Computed values

We ran revTPSS on MgHf2Rh (P4mm) (at 6 GPa) and found that its DOS within ~0.2 eV of EF is 0.416 states/eV per atom and its average electron speed at the Fermi level is 4.350 10⁵ m/s.

When CaAg2Ge (R-3m) is calculated with DFT (r2SCAN), the basal-plane ρλ is 17.96 10⁻¹⁶ Ω m² and the ρλ figure of merit for c-axis transport is 42.77 10⁻¹⁶ Ω m².

We ran r2SCAN+D3(BJ)-ATM on SrIr2Zn (R-3m) and found that its DOS within ~0.2 eV of EF is 0.743 states/eV per atom and its average electron speed at the Fermi level is 2.779 10⁵ m/s.

When W2O2I7Br (P1) is calculated with r2SCAN+rVV10, the E_f is -0.95 eV per atom.

When WRu2Ag (Cmcm) is calculated with DFT (PBEsol), the atomic volume is 14.5 Å³/atom.

When Pb3MgSnTe5 (R3m) is calculated with DFT (r2SCAN), the softest optical mode frequency at q = 0 (negative if unstable) is 30.73 1/cm.

When InGa2Sn (Fm-3m) is calculated with DFT (PBEsol), the E_f is 0.03 eV per atom.

When Sc2ZrIn (P4/mmm) (under biaxial strain of +2% in the (001) plane, other dimensions fixed) is calculated with PET-OMAD-S (machine-learned potential) (remark: doubtful: it relaxed to a cell whose proportions differ from the given one's by over 8%), the E_strained − E_unstrained is 7.119 meV/atom and the mean in-plane normal stress in the tension-positive convention is 2.486 GPa.

When Ga8P4As3Sb (P3m1) is calculated with hybrid DFT (HSE06), the calculated minimum vertical band gap is 0.429 eV and the hole effective mass mh* harmonically averaged over directions is 0.223 m₀.

When Ti2VB6 (P6/mmm) is calculated with optB88-vdW, the DOS within ~0.2 eV of EF is 0.279 states/eV per atom.

We ran r2SCAN+rVV10 on Co2NiAl (P4/mmm) ([110] axis strained uniaxially by -1%) and found that its magnetic moment is 0.78 μB per atom.

We ran hybrid DFT (HSE06) on KBr2Cl (R-3m) and found that its crystal density is 2.078 g/cc, its average nearest-neighbor distance is 2.658 angstrom, its unit cell dimension a is 5.369 angstrom, its lattice parameter c is 22.51 angstrom, its mean nearest-neighbor distance dNN(Br) is 2.419 angstrom and its mean nearest-neighbor distance dNN(Cl) is 2.419 angstrom.